DFT results

Formula  Symmetry  Method  Theoretical band gap [eV]
monoclinic Fe3CrO6  No. 8  r²SCAN+U  1.52
orthorhombic titanyl nitrate  No. 36  r²SCAN+rVV10  2.39